Simulation summary

- (2,4-dimethylpentadienyl)(ethylcyclopentadienyl)ruthenium adsorbed on Ru(0001), with a quarter layer of O in hcp hollows (2×2), molecular adsorption, coverage 0.99 nm⁻²: r2SCAN+rVV10 shortest bond from adsorbate C to surface Ru 2.31 Å, largest change in Ru-C bond length on adsorption 0.164 Å, largest change in C-H bond length on adsorption 0.031 Å, largest change in C-C bond length on adsorption 0.015 Å